Relaxed structures from a DFT study of these cases:
- an O vacancy with added 2 F near the interface of monoclinic HfO2(001) on amorphous SiO2
- an O vacancy near the interface of monoclinic HfO2(001) on amorphous SiO2

They can include metastable forms and reference structures, such as a clean host or a free molecule. Learned potentials proposed many of the starting structures, and made any amorphous part.

A periodic cell (F2Hf50O177Si39), relaxed in HSE06:
268
Lattice="11.4649 0 0 0.1224 11.5557 0 0 0 26.6217" pbc="T T T"
O 0.507 4.066 0.038
O 10.484 1.813 0.086
O 2.863 8.629 0.078
O 7.923 8.846 0.092
O 3.436 11.31 0.079
O 1.156 6.724 0.195
O 6.12 4.138 0.281
O 2.761 2.284 0.491
O 9.636 5.277 0.533
O 0.575 9.298 0.487
O 7.441 0.252 0.597
O 5.433 7.011 0.733
Hf 5.672 11.402 0.665
Hf 3.527 6.773 0.944
Hf 9.982 9.01 0.953
Hf 0.767 2.221 1.206
Hf 7.726 4.483 1.212
Hf 9.104 0.788 1.388
Hf 4.702 3.181 1.374
Hf 2.388 10.088 1.537
Hf 0.117 5.574 1.574
Hf 6.8 7.987 1.65
O 1.18 0.306 1.766
O 8.29 2.685 1.787
O 3.6 4.892 1.751
O 5.829 9.724 1.866
O 10.618 7.347 1.984
O 5.452 1.439 2.346
O 7.723 6.16 2.427
O 10.108 10.686 2.376
O 0.894 3.763 2.528
O 3.265 8.348 2.555
O 10.805 1.736 2.721
O 8.598 8.661 2.684
O 6.282 4.01 2.795
O 1.666 6.259 2.812
O 3.834 10.952 2.773
O 3.519 2.836 3.208
O 10.319 5.109 3.218
O 8.123 0.554 3.258
O 1.226 9.725 3.251
O 5.863 7.571 3.459
Hf 0.321 11.547 3.638
Hf 7.125 2.285 3.664
Hf 2.604 4.604 3.684
Hf 9.476 6.961 3.678
Hf 4.817 9.339 3.73
Hf 3.951 1.042 4.019
Hf 10.844 3.343 4.142
Hf 6.293 5.679 4.142
Hf 1.753 7.923 4.119
Hf 8.647 10.292 4.07
O 1.921 0.77 4.404
O 6.636 10.022 4.432
O 8.84 3.027 4.485
O 4.303 5.363 4.471
O 11.212 7.542 4.546
O 5.845 1.308 5.017
O 10.524 10.543 5.024
O 1.293 3.625 5.088
O 8.192 5.921 5.072
O 3.628 8.239 5.149
O 11.14 1.454 5.32
O 8.933 8.38 5.311
O 4.361 10.707 5.336
O 6.583 3.767 5.354
O 2.059 6.067 5.409
O 3.58 2.042 5.886
O 10.486 4.375 5.937
O 1.347 8.974 5.898
O 8.262 11.297 5.891
O 5.93 6.595 5.999
Hf 1.58 1.729 6.273
Hf 8.464 4.043 6.316
Hf 10.83 8.613 6.305
Hf 6.265 10.959 6.268
Hf 3.92 6.345 6.364
Hf 9.882 0.404 6.696
Hf 5.306 2.743 6.706
Hf 7.678 7.345 6.733
Hf 3.088 9.634 6.738
Hf 0.763 5.05 6.775
O 2.147 11.441 7.049
O 8.971 2.228 7.118
O 6.699 9.131 7.078
O 4.369 4.529 7.153
O 11.327 6.861 7.22
O 6.181 1.032 7.643
O 10.872 10.263 7.621
O 1.639 3.337 7.702
O 8.551 5.662 7.699
O 3.983 7.94 7.766
O 0.09 1.273 7.927
O 7.009 3.587 7.941
O 9.322 8.193 7.933
O 4.762 10.505 7.92
O 2.446 5.899 8.049
O 8.797 0.06 8.49
O 4.253 2.408 8.535
O 1.987 9.274 8.505
O 11.156 4.699 8.581
O 6.617 7.021 8.585
Hf 1.068 11.094 8.85
Hf 7.893 1.848 8.873
Hf 5.66 8.793 8.904
Hf 3.343 4.213 8.989
Hf 10.215 6.519 9.02
Hf 4.677 0.571 9.271
Hf 0.119 2.894 9.334
Hf 9.366 9.775 9.33
Hf 7.095 5.212 9.372
Hf 2.46 7.514 9.466
O 2.678 0.208 9.72
O 7.373 9.494 9.734
O 9.621 2.403 9.855
O 5.087 4.856 9.872
O 0.543 7.03 9.941
O 6.545 0.821 10.239
O 9.011 5.264 10.243
O 11.232 10.173 10.177
O 2.006 3.143 10.309
O 4.414 7.765 10.435
O 0.437 1.017 10.515
O 7.312 3.261 10.49
O 9.743 7.972 10.521
O 5.12 10.215 10.493
O 2.85 5.596 10.674
O 4.266 1.587 11.071
O 2.075 8.868 11.118
O 8.938 10.925 11.12
O 11.234 3.854 11.231
O 6.789 6.106 11.234
Hf 2.249 1.333 11.444
Hf 9.192 3.661 11.52
Hf 7.042 10.429 11.585
Hf 4.805 5.891 11.713
Hf 11.454 8.218 11.691
Hf 6.104 2.189 11.762
Hf 3.843 9.346 11.832
Hf 10.719 11.529 11.791
Hf 1.504 4.645 12.045
F 3.01 11.147 12.325
O 4.966 3.842 12.472
O 7.476 8.744 12.453
O 1.374 6.872 12.576
O 10.998 9.845 12.683
O 9.625 1.613 12.792
O 2.499 2.908 12.847
Hf 8 6.908 12.776
O 7.166 0.652 12.861
O 7.59 3.046 12.988
O 3.889 7.737 13.011
O 5.373 10.526 13.035
O 0.751 0.62 13.074
O 9.203 4.967 13.098
O 10.316 7.09 13.135
O 3.196 5.38 13.31
F 6.018 6.303 13.423
Si 3.96 3.116 13.545
O 4.75 1.609 13.583
Si 8.227 1.689 13.609
O 0.336 4.809 13.613
Si 2.632 6.873 13.597
Si 10.461 5.623 13.934
Si 5.025 0.066 14.21
O 1.59 9.826 14.243
Si 0.813 11.286 14.421
O 8.2 6.937 14.715
O 10.765 11.049 15.003
O 3.881 11.101 15.019
O 3.855 3.506 15.063
O 2.227 7.403 15.073
O 8.167 1.686 15.232
O 6.116 0.244 15.372
Si 1.596 8.821 15.533
O 10.35 5.42 15.554
O 1.479 0.415 15.682
O 8.948 9.22 15.822
O 11.523 8.718 15.999
Si 8.335 7.726 16.08
Si 10.386 9.886 16.08
Si 6.869 1.398 16.206
Si 2.881 11.155 16.269
O 5.973 2.744 16.408
Si 4.586 3.595 16.487
O 2.47 9.621 16.647
O 6.865 7.806 16.688
O 4.769 5.167 16.777
Si 10.367 5.843 17.115
O 9.232 6.986 17.219
O 3.4 0.351 17.527
O 3.527 2.986 17.535
O 0.345 6.46 17.497
O 10.423 10.555 17.533
O 7.202 0.813 17.673
O 4.579 7.73 17.72
Si 6.057 8.384 17.928
O 6.271 9.972 17.878
Si 4.278 6.149 17.97
O 10.118 4.689 18.27
O 2.729 5.949 18.285
Si 3.081 1.695 18.379
O 1.514 1.693 18.738
Si 7.049 11.127 18.702
Si 1.284 6.389 18.803
Si 10.114 10.685 19.1
O 5.145 5.67 19.239
O 8.502 10.714 19.304
O 6.586 7.873 19.38
O 1.36 7.808 19.549
O 10.722 0.468 19.61
O 3.999 1.705 19.688
Si 10.773 4.439 19.764
O 0.673 5.302 19.825
Si 0.434 1.516 19.938
O 10.78 9.447 19.909
O 6.014 11.418 19.9
O 11.138 2.914 20.091
Si 6.174 6.513 20.139
O 7.452 5.59 20.396
Si 0.761 8.97 20.469
O 1.848 10.181 20.456
Si 4.855 0.796 20.7
O 9.821 4.888 20.992
O 1.259 1.042 21.269
O 5.857 1.744 21.518
O 5.417 6.837 21.536
Si 8.358 5.056 21.615
Si 2.246 11.254 21.617
O 3.854 11.546 21.579
O 5.216 4.206 21.982
O 0.59 8.491 22.012
O 7.746 3.631 22.159
Si 6.251 3.027 22.383
Si 5.007 5.691 22.593
O 8.318 6.19 22.789
O 1.753 10.592 23.033
O 3.511 5.811 23.114
Si 0.765 9.321 23.389
O 6.048 2.495 23.907
O 5.982 5.803 23.877
O 10.788 9.801 23.914
Si 7.361 6.589 24.047
O 10.121 0.677 24.308
O 1.658 4.681 24.346
O 7.069 8.149 24.274
O 11.217 2.958 24.402
O 8.281 10.374 24.457
O 3.521 1.407 24.571
Si 3.171 5.155 24.56
O 1.327 8.383 24.577
O 10.649 5.461 24.751
Si 9.806 10.737 24.769
Si 4.785 2.42 24.89
O 4.088 3.864 24.918
Si 0.291 4.337 25.054
Si 11.081 1.585 25.19
Si 7.26 9.414 25.282
O 8.092 6.016 25.384
O 1.117 1.052 25.653
O 3.416 6.191 25.712
O 5.936 10.212 25.69
Si 9.657 6.192 25.789
Si 2.751 1.076 25.963
O 10.116 7.699 25.993
Si 1.367 8.201 26.176
O 5.186 1.815 26.357
O 9.962 10.739 26.386

A periodic cell (F2Hf50O177Si39), relaxed in HSE06:
268
Lattice="11.4649 0 0 0.1224 11.5557 0 0 0 26.6217" pbc="T T T"
O 10.493 1.83 0.101
O 0.52 4.081 0.051
O 2.871 8.647 0.078
O 7.94 8.843 0.104
O 3.449 11.327 0.086
O 1.175 6.736 0.212
O 6.151 4.157 0.31
O 2.775 2.301 0.51
O 9.634 5.298 0.527
O 0.585 9.309 0.502
O 7.449 0.27 0.605
O 5.452 7.034 0.736
Hf 5.684 11.412 0.679
Hf 3.547 6.791 0.941
Hf 9.996 9.018 0.97
Hf 0.778 2.236 1.219
Hf 7.754 4.491 1.248
Hf 9.115 0.793 1.399
Hf 4.721 3.199 1.392
Hf 2.4 10.102 1.542
Hf 0.126 5.589 1.585
Hf 6.819 7.994 1.67
O 1.19 0.318 1.773
O 8.309 2.69 1.814
O 3.618 4.914 1.761
O 5.863 9.74 1.889
O 10.628 7.357 2.005
O 5.466 1.455 2.361
O 10.121 10.695 2.39
O 0.906 3.779 2.541
O 7.739 6.171 2.457
O 3.278 8.362 2.554
O 10.817 1.749 2.734
O 8.613 8.668 2.717
O 6.302 4.021 2.827
O 1.67 6.272 2.825
O 3.854 10.967 2.769
O 3.539 2.859 3.224
O 10.321 5.118 3.227
O 8.127 0.555 3.268
O 1.243 9.741 3.262
O 5.871 7.577 3.471
Hf 0.21 0.005 3.647
Hf 7.143 2.293 3.687
Hf 2.621 4.625 3.695
Hf 9.492 6.971 3.71
Hf 4.831 9.352 3.734
Hf 3.966 1.057 4.025
Hf 1.762 7.938 4.125
Hf 8.66 10.303 4.091
Hf 10.857 3.356 4.155
Hf 6.316 5.695 4.173
O 1.934 0.793 4.406
O 8.855 3.034 4.51
O 4.323 5.388 4.485
O 6.652 10.006 4.47
O 11.223 7.558 4.569
O 5.857 1.319 5.031
O 10.535 10.561 5.032
O 1.306 3.643 5.099
O 8.213 5.936 5.108
O 3.637 8.258 5.144
O 11.153 1.472 5.329
O 4.374 10.727 5.33
O 6.603 3.782 5.388
O 2.071 6.083 5.415
O 8.956 8.39 5.376
O 3.595 2.049 5.901
O 1.359 8.98 5.912
O 8.27 11.326 5.894
O 10.5 4.388 5.953
O 5.956 6.624 6.037
Hf 1.593 1.743 6.279
Hf 8.481 4.055 6.345
Hf 10.853 8.623 6.344
Hf 6.278 10.972 6.285
Hf 3.933 6.366 6.372
Hf 9.889 0.425 6.696
Hf 5.314 2.756 6.723
Hf 3.109 9.662 6.731
Hf 0.777 5.068 6.784
Hf 7.7 7.359 6.796
O 2.135 11.451 7.039
O 8.974 2.241 7.143
O 4.37 4.54 7.145
O 11.333 6.866 7.243
O 6.766 9.166 7.156
O 10.871 10.293 7.622
O 6.2 1.052 7.655
O 1.654 3.355 7.712
O 8.572 5.668 7.746
O 4.004 7.975 7.741
O 0.092 1.291 7.937
O 4.785 10.526 7.891
O 7.027 3.622 7.987
O 2.458 5.916 8.04
O 9.361 8.194 8.047
O 8.779 0.059 8.483
O 2.003 9.305 8.506
O 4.286 2.437 8.554
O 11.165 4.706 8.605
O 6.661 7.04 8.666
Hf 7.885 1.864 8.91
Hf 5.676 8.823 8.945
Hf 1.069 11.109 8.855
Hf 3.335 4.206 8.971
Hf 10.239 6.511 9.073
Hf 4.7 0.567 9.291
Hf 0.121 2.887 9.348
Hf 7.127 5.212 9.421
Hf 2.476 7.555 9.429
Hf 9.35 9.85 9.361
O 2.672 0.274 9.676
O 5.116 4.921 9.832
O 9.621 2.415 9.871
O 0.55 7.07 9.94
O 7.4 9.445 9.867
O 11.236 10.127 10.168
O 6.562 0.849 10.257
O 2.005 3.113 10.305
O 9.002 5.3 10.314
O 4.368 7.71 10.328
O 5.046 10.266 10.423
O 0.437 0.995 10.536
O 7.316 3.288 10.53
O 2.856 5.535 10.654
O 9.74 7.84 10.754
O 4.281 1.585 11.087
O 8.966 11.015 11.092
O 11.242 3.848 11.237
O 2.158 8.794 11.151
Hf 2.283 1.293 11.462
O 6.794 6.117 11.498
Hf 9.19 3.638 11.567
Hf 4.784 5.911 11.602
Hf 0.146 8.202 11.727
Hf 6.117 2.163 11.806
Hf 7.132 10.323 11.76
Hf 10.746 11.52 11.815
Hf 4 9.291 11.865
Hf 1.517 4.572 12.012
F 5.949 8.532 11.986
F 3.023 11.064 12.248
O 5.041 3.914 12.442
Hf 8.458 7.116 12.5
O 1.466 6.758 12.57
O 8.19 9.022 12.711
O 11.113 9.835 12.668
O 9.672 1.613 12.837
O 2.545 2.896 12.822
O 7.215 0.647 12.905
O 7.643 3.042 13.02
O 3.967 7.541 12.991
O 0.799 0.595 13.106
O 9.348 4.982 13.056
O 5.375 10.636 13.076
O 3.26 5.234 13.344
O 10.518 7.073 13.261
Si 3.968 3.294 13.531
O 4.819 1.738 13.575
Si 2.695 6.746 13.618
Si 8.269 1.681 13.651
O 0.45 4.717 13.662
Si 10.585 5.547 13.957
Si 5.013 0.201 14.219
O 1.655 9.778 14.228
O 8.048 6.886 14.44
Si 0.815 11.21 14.418
O 10.754 10.943 14.959
O 3.809 11.315 14.978
O 3.892 3.499 15.094
O 2.298 7.346 15.067
O 8.191 1.68 15.275
O 6.082 0.298 15.412
Si 1.689 8.785 15.524
O 10.389 5.325 15.553
O 9.024 9.021 15.673
O 1.381 0.313 15.755
Si 8.235 7.606 15.853
O 0.164 8.691 16.024
Si 10.396 9.763 16.025
Si 6.886 1.413 16.247
Si 2.874 11.171 16.27
O 6.022 2.779 16.468
Si 4.617 3.6 16.516
O 6.776 7.848 16.474
O 2.613 9.589 16.594
O 4.777 5.181 16.787
O 8.999 6.781 17.045
Si 10.251 5.769 17.099
O 3.371 0.354 17.548
O 10.295 10.417 17.482
O 3.554 2.994 17.56
O 0.143 6.514 17.57
O 7.205 0.79 17.702
O 4.567 7.722 17.685
Si 6.073 8.332 17.823
Si 4.2 6.16 17.945
O 6.312 9.918 17.883
O 2.621 5.992 18.127
O 10.046 4.603 18.245
Si 3.078 1.708 18.391
O 1.508 1.748 18.733
Si 7.048 11.092 18.716
Si 1.198 6.356 18.775
Si 10.093 10.617 19.058
O 6.638 7.724 19.228
O 4.975 5.673 19.273
O 8.494 10.695 19.344
O 10.756 0.398 19.485
O 1.328 7.72 19.609
O 3.986 1.697 19.705
Si 10.729 4.366 19.728
O 0.662 5.184 19.747
Si 0.41 1.477 19.896
O 10.77 9.399 19.887
O 5.988 11.389 19.893
O 11.05 2.838 20.089
Si 6.135 6.447 20.077
O 7.377 5.468 20.333
Si 0.736 8.92 20.483
O 1.841 10.116 20.456
Si 4.84 0.772 20.702
O 9.792 4.878 20.943
O 1.224 0.986 21.227
O 5.838 1.719 21.53
O 5.456 6.832 21.504
Si 8.323 5.023 21.563
Si 2.227 11.214 21.597
O 3.832 11.517 21.569
O 5.225 4.201 21.994
O 0.542 8.478 22.033
O 7.748 3.601 22.152
Si 6.249 3.008 22.383
Si 5.026 5.701 22.577
O 8.285 6.196 22.702
O 1.736 10.578 23.025
O 3.531 5.822 23.106
Si 0.747 9.316 23.4
O 6.06 2.486 23.913
O 5.991 5.836 23.867
O 10.78 9.809 23.94
Si 7.382 6.609 23.999
O 10.134 0.691 24.327
O 7.104 8.17 24.257
O 11.227 2.978 24.416
O 1.694 4.671 24.359
O 8.282 10.404 24.485
O 3.53 1.432 24.587
Si 3.202 5.17 24.559
O 1.322 8.384 24.587
O 10.697 5.491 24.757
Si 9.809 10.757 24.793
Si 4.803 2.435 24.903
O 4.128 3.888 24.931
Si 0.32 4.351 25.064
Si 11.091 1.605 25.205
O 8.137 6.03 25.314
Si 7.273 9.417 25.293
O 1.129 1.075 25.67
O 3.432 6.214 25.707
O 5.945 10.204 25.714
Si 9.679 6.209 25.778
Si 2.763 1.098 25.978
O 10.14 7.713 26.009
Si 1.374 8.211 26.187
O 5.202 1.834 26.373
O 9.97 10.756 26.409
